Calculated properties

IrSi in Pnma, no. 62, vacancy-mediated Na diffusion, replacing silicon, paired with a silicon vacancy, b the shortest and c the longest axis by optB86b-vdW on r²SCAN geometries (remark: not checked against measurements; may not be converged with the cell's size; the host rearranges differently round the pair and the lone vacancy) → solute–vacancy binding energy (positive = attractive) 1.16 eV
TiAlN2 in I41/amd, no. 141, vacancy-mediated Sb diffusion, ordered alloy, substitutional on the N site, paired with a N vacancy by r2SCAN (remark: not checked against measurements) → solute–vacancy binding energy (positive = attractive) 1.21 eV
ZrN in Fm-3m, no. 225, vacancy-mediated Ir diffusion, substituting for N, as a complex with a vacant N site by RPBE on r²SCAN geometries (remark: not checked against measurements) → solute–vacancy binding energy (positive = attractive) 0.02 eV
Mo3Si in Pm-3n, no. 223, vacancy-mediated Sn diffusion, substituting for Mo, as a complex with a vacant Mo site by PBEsol on r²SCAN geometries (remark: not checked against measurements) → solute–vacancy binding energy (positive = attractive) 1.65 eV
MoP in P-6m2, Be migration by the vacancy mechanism, on P's site, paired with a vacancy of P by RPBE on r²SCAN geometries (remark: not checked against measurements) → solute–vacancy binding energy (positive = attractive) -0.07 eV
Ni2Si in Pnma, Zr migration by the vacancy mechanism, on Ni's site, paired with a vacancy of Ni, axes b < a < c by optB86b-vdW on r²SCAN geometries (remark: not checked against measurements) → solute–vacancy binding energy (positive = attractive) 0.39 eV
WSi2 in I4/mmm, Pd migration by the vacancy mechanism, on W's site, paired with a vacancy of W by RPBE on r²SCAN geometries (remark: not checked against measurements; may not be converged with the cell's size) → solute–vacancy binding energy (positive = attractive) 0.32 eV
ScAl in Pm-3m, no. 221, vacancy-mediated Mn diffusion, substituting for Sc, as a complex with a vacant Sc site by PBEsol on r²SCAN geometries (remark: not checked against measurements) → solute–vacancy binding energy (positive = attractive) 0.15 eV